Computed values

At the HSE level, RbAgPo (space group P4/nmm) shows a calculated E_g^dir of 0.808 eV.